Crystal	Space group	System	Functional	Remark	Result
gas-phase reaction Ni(CO)3(PF3) → Ni(CO)3 + PF3	-	-	r2SCAN-D4//PBE0-D3(BJ)	this method missed its lab check	bond dissociation enthalpy at 298 K 129.1 kJ/mol
hydroxylated (101) face of α-cristobalite SiO2 with 4.9 OH nm⁻² present as single silanols	-	band of the Si-O stretch of OH bonded to Si (mixed with the bend of OH bonded to Si; motion of the slab's own bonds; 5 modes per cell) at the reacting site before the step O-H* + Hf(OMe)4 → O-Hf(OMe)3* + MeOH, 1.6 nm² supercell	r2SCAN+rVV10	not checked against measurements	infrared intensity (per cell, field normal to the surface) 470 km/mol
a-InGaZnO4 (cooling rate 270 K/ps)	-	Zn atom (bonded to 4 O at 1.87 to 2.10 Å), pristine structure from quench run 3	HSE06 on r2SCAN geometries	such values missed their lab check; a learned potential made the glass	quadrupole coupling C_Q of ⁶⁷Zn 23.1 MHz
La3V2N6	I4/mmm	r2SCAN structure	PBEsol + Boltzmann transport with a constant mean free path	the same calculation in r2SCAN missed its lab check; so anisotropic that a polycrystal's value can lie far from the mean	apparent carrier density from the size of the mean Hall coefficient at 295 K 0.458 ×10²² cm⁻³; Hall mobility at 295 K per nm of mean free path 4.59 cm²/(V s)